First-principles data

r²SCAN gives VRu2TaO8 (Cmm2) (on the lattice of VNb2TaO8) an average nearest-neighbor distance of 1.975 angstrom and an average Ru-site bond length (6 nearest neighbors) of 2.067 angstrom.
vdW-DF-cx predicts that HgBi3 (I4/mmm) has a calculated band-gap energy of 0.00 eV.
GLLB-SC gives a 2D form of SbTaC2 a calculated smallest valence-to-conduction band gap at the same k-point of 2.776 eV.
SevenNet-l3i5+D3(BJ) (machine-learned potential) gives gallium(III) oxide (R3m) a lowest zone-centre optic mode frequency (negative when imaginary) of 121.2 1/cm.
AM05 predicts that ordered Zr0.5Ti0.5Ge (Amm2) (-0.75% uniaxial strain along [100]) has an electronic DOS in a window of about ±0.2 eV centered on the Fermi energy of 0.462 states/eV per atom.
GGA-PBEsol predicts that TiBa2OF6 (Cc) (+3% uniaxial strain along [010]) has a calculated smallest valence-to-conduction band gap at the same k-point of 3.919 eV.
HSE06@PBE gives tetragonal AuCsI3 (I4/mmm) (+2.4% biaxial strain in the (100) plane) a calculated band-gap energy of 1.17 eV. As measured, unstrained AuCsI3 (I4/mmm) has a band gap of 1.31 eV.
GGA-PBEsol gives B82 InNi2 (at 2 GPa) (remark: doubtful) an electronic DOS in a window of about ±0.2 eV centered on the Fermi energy of 0.660 states/eV per atom.
PET-OMAD-S (machine-learned potential) gives 2H-CuInO2 (P63/mmc) (-3% biaxial strain in the (0001) plane) a lowest zone-centre optic mode frequency (negative when imaginary) of 34.47 1/cm.
PET-OMAD-S (machine-learned potential) gives Al3P2As (Imm2) a K0 of 78 GPa.
PET-OMat-S (machine-learned potential) predicts that AlRuMnTa (F-43m) has an average volume per atom of 14.2 Å³ per atom.
rVV10 gives Al2NI (P-6m2) a heat of formation of -0.37 eV/atom.